Calculations on C8H7SbSe2 (P21) with r2SCAN+D3(BJ) yield a hole eff. mass (directional harmonic avg.) of 1.916 m_0.
With DFT (LDA), we obtain for monoclinic Ba2BiSbO6 a theoretical bandgap of 1.7 eV.